Computed values

Task: estimate the HSE06 (partly with r2SCAN force constants) + T-matrix and Boltzmann transport result for carbon on the oxygen site (C_O) in wurtzite ZnO (charge state +4, off-site C (interstitial–vacancy-like), free-carrier scattering neglected, directionally averaged) (remark: the same calculation in r2SCAN missed its lab check on dopants that give free carriers; the defect's scattering is probably a little low; from a small supercell, whose images affect the defect strongly; rough, as an atom is too loosely held to be harmonic; the force constants are rough).
Answer: threshold defect concentration (lowering the lattice thermal conductivity at 300 K by 10%) 1.8e+18 cm⁻³ and threshold defect concentration (lowering the lattice thermal conductivity at 300 K by 50%) 3.1e+19 cm⁻³

Task: estimate the r2SCAN + T-matrix and Boltzmann transport result for phosphorus on the beryllium site (P_Be) in wurtzite BeO (+1 charge state, excluding phonon scattering by free carriers, isotropic average) (remark: this method missed its lab check on dopants that give free carriers; the defect's scattering is probably a little low).
Answer: threshold defect concentration (lowering the lattice thermal conductivity at 300 K by 10%) 4e+18 cm⁻³ and threshold defect concentration (lowering the lattice thermal conductivity at 300 K by 50%) 4.3e+19 cm⁻³

Task: estimate the PBEsol (partly with r2SCAN force constants) + T-matrix and Boltzmann transport result for ruthenium on the gallium site (Ru_Ga) in zinc blende GaP (+1 charge state, excluding phonon scattering by free carriers) (remark: the same calculation in r2SCAN missed its lab check on dopants that give free carriers; the defect's scattering is probably a little low; from a small supercell, whose images affect the defect strongly).
Answer: threshold defect concentration (lowering the lattice thermal conductivity at 300 K by 10%) 2.3e+19 cm⁻³ and threshold defect concentration (lowering the lattice thermal conductivity at 300 K by 50%) 3.3e+20 cm⁻³

Q: What does HSE06 (partly with r2SCAN force constants) + T-matrix and Boltzmann transport give for the oxygen monovacancy (V_O) in GaInZnO4 [R3m, No. 160] (ordered cell, site: O (nearest neighbors 1 Ga, 3 Zn), charge state: +2, carrier scattering excluded, directional avg.) (remark: the same calculation in r2SCAN missed its lab check on dopants that give free carriers; the defect's scattering is probably a little low; the real, disordered material conducts heat much less well; a lower structure may have been missed; this charge state may not be the stable one)?
A: The threshold defect concentration (lowering the lattice thermal conductivity at 300 K by 50%) is 5.5e+20 cm⁻³.

Q: What does PBEsol (partly with r2SCAN force constants) + T-matrix and Boltzmann transport give for Be on Sn's site in rutile SnO2 [P42/mnm] (charge -2, Be relaxed off the site, no free-carrier scattering, averaged over directions) (remark: the same calculation in r2SCAN missed its lab check on dopants that give free carriers; the defect's scattering is probably a little low)?
A: The threshold defect concentration (lowering the lattice thermal conductivity at 300 K by 10%) is 1.1e+19 cm⁻³ and the threshold defect concentration (lowering the lattice thermal conductivity at 300 K by 50%) is 1.5e+20 cm⁻³.

Q: What does r2SCAN + T-matrix and Boltzmann transport give for carbon on the indium site (C_In) in wurtzite InN (off-site C, q = +1, direction-averaged, carrier scattering not included) (remark: this method missed its lab check on dopants that give free carriers; the defect's scattering is probably a little low)?
A: The threshold defect concentration (lowering the lattice thermal conductivity at 300 K by 10%) is 1.3e+18 cm⁻³ and the threshold defect concentration (lowering the lattice thermal conductivity at 300 K by 50%) is 1.8e+19 cm⁻³.

Task: estimate the r2SCAN + T-matrix and Boltzmann transport result for an interstitial magnesium atom (Mg_i) in cubic AlSb (+2 charge state, excluding phonon scattering by free carriers) (remark: this method missed its lab check on dopants that give free carriers; the defect's scattering is probably a little low).
Answer: threshold defect concentration (lowering the lattice thermal conductivity at 300 K by 10%) 9.9e+18 cm⁻³ and threshold defect concentration (lowering the lattice thermal conductivity at 300 K by 50%) 1.7e+20 cm⁻³

Task: estimate the r2SCAN + T-matrix and Boltzmann transport result for an interstitial aluminum atom (Al_i) in c-Si (charge state +2, 1 unpaired electron, free-carrier scattering neglected) (remark: this method missed its lab check on dopants that give free carriers; leaves out scattering by the defect's spin or reorientation).
Answer: threshold defect concentration (lowering the lattice thermal conductivity at 300 K by 10%) 1.5e+19 cm⁻³ and threshold defect concentration (lowering the lattice thermal conductivity at 300 K by 50%) 2.9e+20 cm⁻³

Q: What does r2SCAN + T-matrix and Boltzmann transport give for an interstitial cobalt atom (Co_i) in beta-SiC (-1 charge state, excluding phonon scattering by free carriers) (remark: this method missed its lab check on dopants that give free carriers; the defect's scattering is probably a little low; may not be converged in the phonon mesh)?
A: The threshold defect concentration (lowering the lattice thermal conductivity at 300 K by 10%) is 3.2e+18 cm⁻³ and the threshold defect concentration (lowering the lattice thermal conductivity at 300 K by 50%) is 7.6e+19 cm⁻³.

Task: estimate the r2SCAN + T-matrix and Boltzmann transport result for selenium on the oxygen site (Se_O) in alpha-Al2O3 [R-3c, No. 167] (charge state +4, off-site Se (interstitial–vacancy-like), free-carrier scattering neglected, directionally averaged) (remark: this method missed its lab check on dopants that give free carriers; the defect's scattering is probably a little low).
Answer: threshold defect concentration (lowering the lattice thermal conductivity at 300 K by 10%) 1e+19 cm⁻³ and threshold defect concentration (lowering the lattice thermal conductivity at 300 K by 50%) 1.6e+20 cm⁻³

Q: What does HSE06 (partly with r2SCAN force constants) + T-matrix and Boltzmann transport give for interstitial As in wurtzite GaN [P63mc] (charge +3, no free-carrier scattering, averaged over directions) (remark: the same calculation in r2SCAN missed its lab check on dopants that give free carriers; the defect's scattering is probably a little low)?
A: The threshold defect concentration (lowering the lattice thermal conductivity at 300 K by 10%) is 2.8e+18 cm⁻³ and the threshold defect concentration (lowering the lattice thermal conductivity at 300 K by 50%) is 4e+19 cm⁻³.

Q: What does HSE06 (partly with r2SCAN force constants) + T-matrix and Boltzmann transport give for an interstitial platinum atom (Pt_i) in ZB GaAs (neutral charge state) (remark: the same calculation in r2SCAN missed its lab check; rough, as an atom is too loosely held to be harmonic)?
A: The threshold defect concentration (lowering the lattice thermal conductivity at 300 K by 10%) is 3.1e+18 cm⁻³ and the threshold defect concentration (lowering the lattice thermal conductivity at 300 K by 50%) is 5.5e+19 cm⁻³.

Task: estimate the r2SCAN + T-matrix and Boltzmann transport result for substitutional bismuth (Bi_C) in C [Fd-3m, No. 227] (neutral charge state with 1 unpaired electron) (remark: this method missed its lab check; leaves out scattering by the defect's spin or reorientation).
Answer: threshold defect concentration (lowering the lattice thermal conductivity at 300 K by 10%) 9.1e+17 cm⁻³ and threshold defect concentration (lowering the lattice thermal conductivity at 300 K by 50%) 1.4e+19 cm⁻³

Task: estimate the HSE06 (partly with r2SCAN force constants) + T-matrix and Boltzmann transport result for chromium on the aluminum site (Cr_Al) in wurtzite AlN [P6_3mc, No. 186] (neutral defect with 3 unpaired electrons, directionally averaged) (remark: the same calculation in r2SCAN missed its lab check; leaves out scattering by the defect's spin or reorientation; from a small supercell, whose images affect the defect strongly; the force constants are rough).
Answer: threshold defect concentration (lowering the lattice thermal conductivity at 300 K by 10%) 3.5e+18 cm⁻³ and threshold defect concentration (lowering the lattice thermal conductivity at 300 K by 50%) 6e+19 cm⁻³

Q: What does PBEsol (partly with r2SCAN force constants) + T-matrix and Boltzmann transport give for C on Se's site in zinc-blende ZnSe [F-43m] (charge -2, no free-carrier scattering) (remark: the same calculation in r2SCAN missed its lab check on dopants that give free carriers; the defect's scattering is probably a little low)?
A: The threshold defect concentration (lowering the lattice thermal conductivity at 300 K by 10%) is 3.6e+19 cm⁻³ and the threshold defect concentration (lowering the lattice thermal conductivity at 300 K by 50%) is 6.1e+20 cm⁻³.

Task: estimate the r2SCAN + T-matrix and Boltzmann transport result for interstitial Si in beta-Ga2O3 [C2/m] (charge +4, no free-carrier scattering, averaged over directions) (remark: this method missed its lab check on dopants that give free carriers; the defect's scattering is probably a little low; rough, as a distortion around the defect is nearly unstable).
Answer: threshold defect concentration (lowering the lattice thermal conductivity at 300 K by 10%) 6.3e+18 cm⁻³ and threshold defect concentration (lowering the lattice thermal conductivity at 300 K by 50%) 1e+20 cm⁻³